Computed values

amorphous oxide with a metal composition of In:Ga:Zn = 1:4:1, O atom (bonded to 2 Ga and 1 Zn; 2.96 Å from the defect) at an O vacancy holding one H (charge -1; as H on metal; the missing O was bonded to 2 Ga and 1 Zn; nearest metals Zn at 1.6 Å, Ga at 1.7 Å, Ga at 1.9 Å, Ga at 3.2 Å and Ga at 3.2 Å) by r2SCAN (remark: such values missed their lab check; a learned potential made the glass; metals trap two of the electrons, and in HSE06 such forms are almost never as stable as charge +1) -> C_Q(¹⁷O) 4.92 MHz, electric-field-gradient (EFG) asymmetry η 0.31
gaseous AlCl2(NEtMe), name: dichloro(ethylmethylamido)aluminium by binary-encounter-Bethe (BEB) theory on G0W0 levels//ωB97X-D3(BJ) (remark: not checked against measurements) -> total ionization cross section at an incident electron energy of 10 eV 0.127 Å², total ionization cross section at an incident electron energy of 12 eV 0.437 Å², total ionization cross section at an incident electron energy of 15 eV 2.58 Å², total ionization cross section at an incident electron energy of 20 eV 7.45 Å², total ionization cross section at an incident electron energy of 30 eV 14.2 Å², total ionization cross section at an incident electron energy of 50 eV 19.5 Å²